- Ti4S5Te3 (space group Pm): vdW-DF-C09 (remark: doubtful: it includes the strain energy of another functional's geometry) ΔH_f -1.27 eV/atom
- rhombohedral AgAl4 (space group No. 166), uniaxial strain ε = -3.6% along [1-100]: HISS theoretical band gap 0.00 eV
- BaAu2AlGa (space group Pmm2), +2.4% shear strain between [010] and [001]: SOGGA11 near-Fermi-level density of states (DOS, window half-width ≈ 0.2 eV) 0.582 states/eV per atom
- tetragonal NpSbSe (space group No. 129): PBEsol minimum optical phonon frequency ω_min at the Γ point (imaginary modes negative) 61.23 cm-1